First-principles data

We ran DFT-PBEsol on tetragonal AuCu2Ag in P4/mmm, No. 123 (remark: doubtful: the cell and its end members may not have kept one structure) and found that its ΔH_mix relative to AuCu3 (Pm-3m) and AuAg3 (Pm-3m) is 49.42 meV/atom.